r2SCAN predicts that PbCd5S3Te3 in Cm has an a-axis length of 15.24 angstrom, a cell length b of 4.409 angstrom and a cell length c of 12.66 angstrom. HSE06 predicts that TaZrAlO6 in P4_2nm has an a-axis length of 4.664 angstrom, a cell length c of 9.154 angstrom, a density ρ of 6.591 g/cm³, a mean nearest-neighbor separation of 1.947 angstrom and a shortest nearest-neighbor distance of 1.911 angstrom. r2SCAN gives a sulfur substitutional on oxygen (S_O) in In2Ca6O in Fm-3m (site fraction 1/4) an a-axis length of 10.08 angstrom, a mean dopant-site bond length (CN = 6) of 2.670 angstrom and a change in cell volume per atom of 3.679 %. r2SCAN predicts that a zinc substitutional on lithium (Zn_Li) in CaLi2Ge in Fm-3m (site fraction 1/32) has an a-axis length of 6.593 angstrom, a mean dopant-site bond length (CN = 8) of 2.856 angstrom and a change in cell volume per atom of 0.123 %. r2SCAN predicts that NaCaLuH6 in P-6 has an a-axis length of 5.748 angstrom and a cell length c of 3.383 angstrom. r2SCAN predicts that CuMnZr2 in P4/mmm has an a-axis length of 3.224 angstrom, a cell length c of 6.421 angstrom, a density ρ of 7.489 g/cm³, a mean nearest-neighbor separation of 2.767 angstrom and a shortest nearest-neighbor distance of 2.746 angstrom. r2SCAN gives Zr7Te in Fm-3m an a-axis length of 8.976 angstrom. r2SCAN predicts that a sulfur substitutional on phosphorus (S_P) (next to 3 Hf and 3 Zr) in Zr3HfSb2P2 in P3m1 (site fraction 1/8) has an a-axis length of 3.836 angstrom, a cell length c of 13.22 angstrom, a mean dopant-site bond length (CN = 6) of 2.603 angstrom and a change in cell volume per atom of -0.252 %. r2SCAN gives Sr substituting for Ba (site 2 of 2) in Ba2NiP in R3m (1 in 14) an a-axis length of 4.172 angstrom, a cell length c of 26.01 angstrom, a mean dopant-site bond length (CN = 6) of 3.084 angstrom and a change in cell volume per atom of -0.993 %. r2SCAN gives a carbon substitutional on gallium (C_Ga) in chalcopyrite copper gallium sulfide in I-42d (10% C doping) an a-axis length of 5.281 angstrom, a cell length c of 10.42 angstrom and a change in cell volume per atom of -2.224 %. PBEsol gives a carbon substitutional on nitrogen (C_N) in SnMn3N in Pm-3m (site fraction 1/7) an a-axis length of 3.820 angstrom, a mean dopant-site bond length (CN = 6) of 1.931 angstrom and a change in cell volume per atom of 0.252 %. PBEsol predicts that a bismuth substitutional on tin (Bi_Sn) in SnSc3O in C2/m (site fraction 1/6) has an a-axis length of 8.668 angstrom, a cell length b of 8.685 angstrom, a cell length c of 4.561 angstrom, a mean dopant-site bond length (CN = 12) of 3.156 angstrom and a change in cell volume per atom of 0.881 %. r2SCAN gives a zinc substitutional on aluminum (Zn_Al) in AlCa2O4 in I4/mmm (site fraction 1/5) an a-axis length of 3.653 angstrom, a cell length c of 12.18 angstrom, a mean dopant-site bond length (CN = 6) of 2.017 angstrom and a change in cell volume per atom of 1.563 %. PBEsol predicts that Sn2Li2Se3 in P-1 has an a-axis length of 4.261 angstrom, a cell length b of 6.634 angstrom and a cell length c of 6.842 angstrom. r2SCAN gives NiZrSi in P4/nmm an a-axis length of 3.768 angstrom and a cell length c of 6.376 angstrom. PBEsol predicts that AuNi3 in I4/mmm has an a-axis length of 3.646 angstrom and a cell length c of 7.261 angstrom. PBEsol predicts that Cs substituting for Rb in Rb2HfF6 in P-3m1 (1 in 6) has an a-axis length of 6.123 angstrom, a cell length c of 4.824 angstrom, a mean dopant-site bond length (CN = 12) of 3.103 angstrom and a change in cell volume per atom of 2.358 %. r2SCAN gives a silver substitutional on tantalum (Ag_Ta) in TaLaBa2O6 in C2/m (site fraction 1/4) an a-axis length of 10.51 angstrom, a cell length b of 6.080 angstrom, a cell length c of 6.152 angstrom, a mean dopant-site bond length (CN = 6) of 2.017 angstrom and a change in cell volume per atom of -0.690 %. r2SCAN gives an indium substitutional on mercury (In_Hg) (site 3 of 3) in ZnHg3Cd4S8 in Pm (8.33% In doping) an a-axis length of 10.11 angstrom, a cell length b of 4.123 angstrom, a cell length c of 10.14 angstrom, a mean dopant-site bond length (CN = 4) of 2.494 angstrom and a change in cell volume per atom of 0.497 %. r2SCAN predicts that Sn2Si5C in Pm has an a-axis length of 6.614 angstrom, a cell length b of 3.855 angstrom and a cell length c of 6.830 angstrom. r2SCAN predicts that TcTl2F6 in P-3m1 has an a-axis length of 5.963 angstrom and a cell length c of 4.733 angstrom. PBEsol predicts that a tin substitutional on chromium (Sn_Cr) in InCr2S4 in I4_1/amd (site fraction 1/8) has an a-axis length of 7.303 angstrom, a cell length c of 10.33 angstrom, a mean dopant-site bond length (CN = 6) of 2.673 angstrom and a change in cell volume per atom of 3.399 %. r2SCAN gives a silicon substitutional on gallium (Si_Ga) in GaBAs2 in I-42d (site fraction 1/16) an a-axis length of 5.283 angstrom, a cell length c of 10.13 angstrom, a mean dopant-site bond length (CN = 4) of 2.401 angstrom and a change in cell volume per atom of -0.320 %. r2SCAN predicts that BeGePAs in Cc has an a-axis length of 7.485 angstrom, a cell length b of 7.485 angstrom and a cell length c of 6.490 angstrom. r2SCAN+D3(BJ) predicts that Bi substituting for Te in PtSeTe in P-3m1 (25% Bi) has an a-axis length of 3.910 angstrom, a cell length c of 10.34 angstrom, a mean dopant-site bond length (CN = 3) of 2.717 angstrom and a change in cell volume per atom of 0.030 %. r2SCAN predicts that ZnCd2SeTe2 in Cm has an a-axis length of 7.637 angstrom, a cell length b of 13.37 angstrom and a cell length c of 7.194 angstrom. r2SCAN predicts that Cu2Ru3TaTi4 in R3m has an a-axis length of 4.360 angstrom, a cell length c of 26.66 angstrom, a density ρ of 9.111 g/cm³, a mean nearest-neighbor separation of 2.638 angstrom and a shortest nearest-neighbor distance of 2.597 angstrom. r2SCAN gives a boron substitutional on carbon (B_C) (site 4 of 8) in MoTa4Si3C8 in P3m1 (site fraction 1/24) an a-axis length of 3.227 angstrom, a cell length c of 22.38 angstrom, a mean dopant-site bond length (CN = 4) of 2.084 angstrom and a change in cell volume per atom of 0.421 %. r2SCAN predicts that a chlorine substitutional on tellurium (Cl_Te) in Sn2SSe2Te in C2/m (site fraction 1/4) has an a-axis length of 13.15 angstrom, a cell length b of 7.780 angstrom, a cell length c of 7.714 angstrom, a mean dopant-site bond length (CN = 3) of 2.852 angstrom and a change in cell volume per atom of -1.561 %. r2SCAN predicts that Zr4CN in F222 has an a-axis length of 6.473 angstrom, a cell length b of 6.475 angstrom, a cell length c of 9.702 angstrom, a density ρ of 6.385 g/cm³, a mean nearest-neighbor separation of 2.269 angstrom and an average distance d_avg from Zr to the 3 nearest atoms of 2.286 angstrom. r2SCAN gives CuRh2Zr in Fm-3m an a-axis length of 6.217 angstrom. r2SCAN predicts that RbCuCl3 in I4/mmm has an a-axis length of 6.865 angstrom and a cell length c of 10.28 angstrom.